{"formula": "Si (silicon)", "case": "cadmium substitutional, charge 0, spin 1, about C3v symmetry, nucleus: Si with 4 Si at 2.31 to 2.36 Å, 2.31 Å from the atom with the most spin, mean of 3 alike", "xc": "DD-PBE0 on HSE06 geometries", "remark": "the ground state is unsure", "site spin magnetisation (Voronoi-cell integration) [electrons]": 0.012}